Calculated properties

Q: What does B2GP-PLYP-D3(BJ)//ωB97X-D3(BJ) give for the gas-phase dissociative ionization e⁻ + RuCpEt(CO)2 → RuEt(CO)2 + Cp⁺ + 2 e⁻ (remark: not checked against measurements)?
A: The Eth (thermochemical, 0 K) is 12.32 eV.

Q: What does r2SCAN give for substitutional Fe on the Al site at a superlattice intrinsic stacking fault on the (111) plane in Al3Sc in Pm-3m (one half-crystal displaced by 1/3[-1-12] relative to the other)?
A: The magnetic moment of Fe at the site nearest the fault plane is 2.42 Bohr magnetons and the m_Fe away from the fault (bulk-like site) is 2.51 Bohr magnetons.